First-principles data

formula  space group  case  functional  remark  lowest ω_opt(Γ) (< 0 if imaginary) [1/cm]
Ga4AlP5  I-4m2, no. 119  -  PET-OMat-S (machine-learned potential)  -  76.48
InAlSb2  R3m  -2% biaxial strain in the (0001) plane  rev-vdW-DF2  -  38.38
Cu2AlGaO4  R-3m, no. 166  -  MACE-MPA-0+D3(BJ) (machine-learned potential)  -  60.42
Ga8In4AsPSb10  Cm, no. 8  -  PET-OMAD-S (machine-learned potential)  -  22.45
YCo2Sb2  I4/mmm, no. 139  -  GGA-PBEsol  -  68.83
In2Al3AsP4  R3m, no. 160  -  PET-MAD-S 1.6 (machine-learned potential)  -  40.00
MgZn3Se4  P-4m2, no. 115  -  r2SCAN meta-GGA  -  55.59
TaRhCo4  F-43m, no. 216  -  r2SCAN meta-GGA  doubtful  110.0
YPdMn  Pmma, no. 51  -  PET-OMat-S (machine-learned potential)  not the ground state; doubtful: it relaxed to a cell whose proportions differ from the given one's by over 8%  63.92
La3RhCd3Sn2  P-62m, no. 189  -  PET-MAD-S 1.6 (machine-learned potential)  -  37.00
InScB2N4  I-42m, no. 121  -  MACE-MPA-0 (machine-learned potential)  -  193.7
Y2Zn2In  P4/mbm  -  PET-OMAD-S (machine-learned potential)  -  68.49